Calculated properties

DFT-r2SCAN predicts that Li2 Mg1 Se4 Si1 in Pmn2₁, No. 31 has a ΔH_f of -1.14 eV atom⁻¹.
DFT-r2SCAN predicts that K₄Mo₅O₁₅(SeO₃)₂·2H₂O in C2, No. 5 has a ΔH_f of -1.81 eV atom⁻¹.
r²SCAN+rVV10 gives Cd1 Cl6 K2 Zn1 in R-3, No. 148 a ΔH_f of -1.77 eV atom⁻¹.
r²SCAN+U predicts that Ag2 Co3 F8 in C2/m, No. 12 has a ΔH_f of -1.94 eV atom⁻¹.